First-principles data

According to WC, tetragonal AuCuAgBr4 in I-4 has a volume of 26.1 Å³/atom.